| Crystal | Space group | System | Functional | Electron effective mass [m_e] |
|---|---|---|---|---|
| AgHS | Aem2 | nanosheet, 4 ML | rVV10 | 0.43 |